Simulation summary

Compound	System	Theory	Remark	log10 γ (reaction probability per gas-phase collision with the surface, no blocking by the layer, 300 °C)
loss of one H atom from adsorbed CH3CH2OH to the Ru(0001) surface, leaving CH3CHOH* and H*, at a CH2CHCH2 precoverage of 2.9 per nm²	in-plane cell area 1.02 nm²	harmonic transition-state theory on rev-vdW-DF2	this method missed its lab check on clean surfaces' barriers; any barrier to entering the layer is left out	-5.6
the reaction CH3CH2I* → CH2CH2I* + H* on Rh(111) precovered with 1.9 acac per nm²	1.57 nm² cell, acac: acetylacetonate	harmonic transition-state theory on rev-vdW-DF2	this method missed its lab check on clean surfaces' barriers; any barrier to entering the layer is left out	-1.5
dissociation of adsorbed HCOOH to adsorbed HCO and OH on the Mo(321) surface with CO preadsorbed at a coverage of 9.0 nm⁻²	in-plane cell area 1.11 nm²	harmonic transition-state theory on r2SCAN+rVV10//rev-vdW-DF2	the same calculation in rev-vdW-DF2 missed its lab check on clean surfaces' barriers; the layer has a lower arrangement that the search missed; the barrier may be too high, as the path starts above the reactants' lowest state; the layer rearranges into a higher form than its reference, and a lower one may exist; the search may have missed a lower arrangement of the layer; any barrier to entering the layer is left out	0.0
the reaction Ir(cod)(Cp)* → Ir(Cp)* + cod* on Ir(111) precovered with 7.4 O per nm²	1.61 nm² cell, cod: 1,5-cyclooctadiene	harmonic transition-state theory on RPBE//rev-vdW-DF2	any barrier to entering the layer is left out; DFT didn't follow the whole path; may be too fast, as any rise to the separated fragments isn't counted	-18.5